PBEsol (partly with r2SCAN force constants) + T-matrix and Boltzmann transport gives Sn-site Ga (GaSn) in cassiterite (tin dioxide) (charge -1, no free-carrier scattering, averaged over directions) (remark: the same calculation in r2SCAN missed its lab check on dopants that give free carriers; the defect's scattering is probably a little low) a threshold defect concentration (lowering the lattice thermal conductivity at 300 K by 10%) of 1.3e+20 cm⁻³.

r2SCAN + T-matrix and Boltzmann transport predicts that O-site C (CO) in bixbyite indium(III) oxide (charge +4, C relaxed off the site, like an interstitial beside a vacancy, no free-carrier scattering) (remark: this method missed its lab check on dopants that give free carriers; the defect's scattering is probably a little low; the change in the bonds probably reaches beyond the atoms calculated; rough, as an atom is too loosely held to be harmonic) has a threshold defect concentration (lowering the lattice thermal conductivity at 300 K by 10%) of 1.3e+19 cm⁻³ and a threshold defect concentration (lowering the lattice thermal conductivity at 300 K by 50%) of 2.3e+20 cm⁻³.

r2SCAN + T-matrix and Boltzmann transport gives Ga-site Be (BeGa) in indium gallium zinc oxide in #160 (ordered model, charge -1, no free-carrier scattering, averaged over directions) (remark: this method missed its lab check on dopants that give free carriers; the defect's scattering is probably a little low; the real, disordered material conducts heat much less well) a threshold defect concentration (lowering the lattice thermal conductivity at 300 K by 10%) of 5.9e+19 cm⁻³.

r2SCAN + T-matrix and Boltzmann transport predicts that Zn-site Er (ErZn) in wurtzite zinc oxide (charge +1, no free-carrier scattering, averaged over directions) (remark: this method missed its lab check on dopants that give free carriers; the defect's scattering is probably a little low) has a threshold defect concentration (lowering the lattice thermal conductivity at 300 K by 10%) of 6.8e+18 cm⁻³ and a threshold defect concentration (lowering the lattice thermal conductivity at 300 K by 50%) of 1.4e+20 cm⁻³.

PBEsol (partly with r2SCAN force constants) + T-matrix and Boltzmann transport gives Er on Al's site in alpha-Al2O3 in R-3c (neutral, averaged over directions) (remark: the same calculation in r2SCAN missed its lab check; may not be converged in the phonon mesh) a threshold defect concentration (lowering the lattice thermal conductivity at 300 K by 10%) of 1.4e+19 cm⁻³ and a threshold defect concentration (lowering the lattice thermal conductivity at 300 K by 50%) of 2.7e+20 cm⁻³.

HSE06 (partly with r2SCAN force constants) + T-matrix and Boltzmann transport gives Al-site Ta (TaAl) in wurtzite aluminum nitride (neutral, 2 unpaired electrons, averaged over directions) (remark: the same calculation in r2SCAN missed its lab check; leaves out scattering by the defect's spin or reorientation) a threshold defect concentration (lowering the lattice thermal conductivity at 300 K by 10%) of 1.3e+18 cm⁻³ and a threshold defect concentration (lowering the lattice thermal conductivity at 300 K by 50%) of 3.2e+19 cm⁻³.

r2SCAN + T-matrix and Boltzmann transport predicts that Ga-site Rh (RhGa) in hexagonal gallium nitride (charge +2, no free-carrier scattering, averaged over directions) (remark: this method missed its lab check on dopants that give free carriers; the defect's scattering is probably a little low) has a threshold defect concentration (lowering the lattice thermal conductivity at 300 K by 10%) of 7.6e+18 cm⁻³ and a threshold defect concentration (lowering the lattice thermal conductivity at 300 K by 50%) of 1.3e+20 cm⁻³.

PBEsol (partly with r2SCAN force constants) + T-matrix and Boltzmann transport predicts that P-site S (SP) in zinc-blende gallium phosphide in #216 (charge +1, no free-carrier scattering) (remark: the same calculation in r2SCAN missed its lab check on dopants that give free carriers; the defect's scattering is probably a little low) has a threshold defect concentration (lowering the lattice thermal conductivity at 300 K by 10%) of 3.8e+19 cm⁻³ and a threshold defect concentration (lowering the lattice thermal conductivity at 300 K by 50%) of 5.9e+20 cm⁻³.

HSE06 (partly with r2SCAN force constants) + T-matrix and Boltzmann transport gives Ga-site La (LaGa) in beta-gallium(III) oxide in #12 (octahedral Ga site, neutral, averaged over directions) (remark: the same calculation in r2SCAN missed its lab check) a threshold defect concentration (lowering the lattice thermal conductivity at 300 K by 10%) of 2e+19 cm⁻³ and a threshold defect concentration (lowering the lattice thermal conductivity at 300 K by 50%) of 3.6e+20 cm⁻³.

PBEsol (partly with r2SCAN force constants) + T-matrix and Boltzmann transport predicts that B-site C (CB) in zinc-blende boron nitride (charge -1, C relaxed off the site, no free-carrier scattering) (remark: the same calculation in r2SCAN missed its lab check on dopants that give free carriers; the defect's scattering is probably a little low) has a threshold defect concentration (lowering the lattice thermal conductivity at 300 K by 10%) of 8.4e+18 cm⁻³ and a threshold defect concentration (lowering the lattice thermal conductivity at 300 K by 50%) of 1.2e+20 cm⁻³.

PBEsol (partly with r2SCAN force constants) + T-matrix and Boltzmann transport gives C-site Se (SeC) in 3C-silicon carbide (charge +1, 1 unpaired electron, no free-carrier scattering) (remark: the same calculation in r2SCAN missed its lab check on dopants that give free carriers; the defect's scattering is probably a little low; leaves out scattering by the defect's spin or reorientation; may not be converged in the phonon mesh) a threshold defect concentration (lowering the lattice thermal conductivity at 300 K by 10%) of 2.1e+18 cm⁻³ and a threshold defect concentration (lowering the lattice thermal conductivity at 300 K by 50%) of 5.4e+19 cm⁻³.

r2SCAN + T-matrix and Boltzmann transport predicts that B-site Sb (SbB) in c-boron phosphide (neutral) (remark: this method missed its lab check; rough, as its electronic state depends on the k-points) has a threshold defect concentration (lowering the lattice thermal conductivity at 300 K by 10%) of 1.9e+18 cm⁻³ and a threshold defect concentration (lowering the lattice thermal conductivity at 300 K by 50%) of 2.8e+19 cm⁻³.

r2SCAN + T-matrix and Boltzmann transport predicts that substitutional Li (LiC) in diamond (carbon) (neutral, 3 unpaired electrons) (remark: this method missed its lab check; leaves out scattering by the defect's spin or reorientation; rough, as an atom is too loosely held to be harmonic) has a threshold defect concentration (lowering the lattice thermal conductivity at 300 K by 10%) of 1.4e+18 cm⁻³ and a threshold defect concentration (lowering the lattice thermal conductivity at 300 K by 50%) of 2.3e+19 cm⁻³.

HSE06 (partly with r2SCAN force constants) + T-matrix and Boltzmann transport gives Al-site P (PAl) in aluminum antimonide in #216 (neutral) (remark: the same calculation in r2SCAN missed its lab check; from a small supercell, whose images affect the defect strongly) a threshold defect concentration (lowering the lattice thermal conductivity at 300 K by 10%) of 1.5e+18 cm⁻³ and a threshold defect concentration (lowering the lattice thermal conductivity at 300 K by 50%) of 2.5e+19 cm⁻³.

PBEsol (partly with r2SCAN force constants) + T-matrix and Boltzmann transport gives Ga-site Be (BeGa) in zinc-blende gallium arsenide (charge -1, no free-carrier scattering) (remark: the same calculation in r2SCAN missed its lab check on dopants that give free carriers; the defect's scattering is probably a little low) a threshold defect concentration (lowering the lattice thermal conductivity at 300 K by 10%) of 4.1e+19 cm⁻³ and a threshold defect concentration (lowering the lattice thermal conductivity at 300 K by 50%) of 6.6e+20 cm⁻³.

HSE06 (partly with r2SCAN force constants) + T-matrix and Boltzmann transport predicts that Si-site Er (ErSi) in zinc-blende Ge0.5Si0.5 in #216 (ordered model, charge +1, Er relaxed off the site, no free-carrier scattering) (remark: the same calculation in r2SCAN missed its lab check on dopants that give free carriers; rough, as its electronic state depends on the k-points; the real, disordered material conducts heat much less well) has a threshold defect concentration (lowering the lattice thermal conductivity at 300 K by 10%) of 5.7e+17 cm⁻³ and a threshold defect concentration (lowering the lattice thermal conductivity at 300 K by 50%) of 1.2e+19 cm⁻³.

r2SCAN + T-matrix and Boltzmann transport gives In-site Si (SiIn) in ZB indium phosphide (charge +1, no free-carrier scattering) (remark: this method missed its lab check on dopants that give free carriers; the defect's scattering is probably a little low) a threshold defect concentration (lowering the lattice thermal conductivity at 300 K by 10%) of 6e+18 cm⁻³ and a threshold defect concentration (lowering the lattice thermal conductivity at 300 K by 50%) of 8.6e+19 cm⁻³.

HSE06 (partly with r2SCAN force constants) + T-matrix and Boltzmann transport predicts that substitutional Ta (TaSi) in diamond cubic silicon (neutral, 1 unpaired electron) (remark: the same calculation in r2SCAN missed its lab check; leaves out scattering by the defect's spin or reorientation; rough, as its electronic state depends on the k-points) has a threshold defect concentration (lowering the lattice thermal conductivity at 300 K by 10%) of 1.1e+18 cm⁻³ and a threshold defect concentration (lowering the lattice thermal conductivity at 300 K by 50%) of 2.9e+19 cm⁻³.

r2SCAN + T-matrix and Boltzmann transport gives Al-site W (WAl) in cubic aluminum phosphide (charge +1, 2 unpaired electrons, no free-carrier scattering) (remark: this method missed its lab check on dopants that give free carriers; the defect's scattering is probably a little low; leaves out scattering by the defect's spin or reorientation) a threshold defect concentration (lowering the lattice thermal conductivity at 300 K by 10%) of 1.6e+18 cm⁻³ and a threshold defect concentration (lowering the lattice thermal conductivity at 300 K by 50%) of 4.2e+19 cm⁻³.